First-principles data

MACE-MPA-0 (machine-learned potential) predicts that monoclinic BiSrO2Cl (No. 11) has a Hill-averaged shear modulus G_H of 17.19 GPa, an E_VRH of 44.59 GPa, a Poisson's ratio (Hill) of 0.297, a longitudinal wave speed c_L in a polycrystal of 3.328 km/s, a v_t (polycrystal) of 1.788 km/s and an elastic-constant Debye temperature T_D of 210.6 K.
r²SCAN+rVV10 gives trigonal Fe2RuCaBa2O9 (No. 164) a net magnetic moment μ of 0.77 Bohr magnetons per atom.